Simulation summary

formula, space group, system, method, remark, surface energy γ [J/m²]
chalcopyrite LiAlTe2, -, "(110) surface plane, 15.7 Å thick", LDA, doubtful: it includes the strain energy of another functional's geometry, 0.46
Al2 Ga1 P3, #157, "(10-10) surface plane, 17.3 Å thick", r2SCAN, -, 0.87
As1 In2 Sb1, #122, "(110) surface plane, 8.9 Å thick", r2SCAN, -, 0.49
Cl3 K1, #2, "(001) surface plane, 7.6 Å thick", r2SCAN, -, 0.06
BaAl2Ge2, I4/mmm, "(101) surface, 12.1 Å film", PBEsol, -, 0.77
Bi1 Cs1 F6 Hg1, #149, "(11-20) surface plane, 6.2 Å thick", HSE06, -, 0.12
Cu1 La2 Ni1 O6, #148, "(11-20) surface plane, 8.2 Å thick", PET-OMat-S (machine-learned potential), -, 0.78
LiUN2, I41/amd, "(001) surface, 11.0 Å film", PET-OMat-S (machine-learned potential), -, 0.65
Cr1 Fe2 V1, #216, "(110) surface plane, 4.0 Å thick", SOGGA, doubtful: it includes the strain energy of another functional's geometry, 3.12
Fe3 Ta1 V2, #123, "(110) surface plane, 9.9 Å thick", PBEsol, -, 2.93
NiWP2, P63/mmc, "(10-10) surface, 14.4 Å film", PET-OMat-S (machine-learned potential), -, 1.50
F1 H4 Na5, #12, "(100) surface plane, 9.7 Å thick", r2SCAN+D3(BJ)-ATM, -, 0.91
Al3 Hf3 Ir1 Si2, #189, "(10-10) surface plane, 17.0 Å thick", r2SCAN, -, 1.58
MgSn5Te6, C2/m, "(010) surface, 19.8 Å film", vdW-DF3-opt1, doubtful: it includes the strain energy of another functional's geometry, 0.46
Cu3 Ni1 Pt2, #12, "(100) surface plane, 11.7 Å thick", HSE12s, doubtful: it includes the strain energy of another functional's geometry, 1.77
BaAu2BiSb, P4/nmm, "(100) surface, 4.9 Å film", SOGGA, doubtful: it includes the strain energy of another functional's geometry, 0.60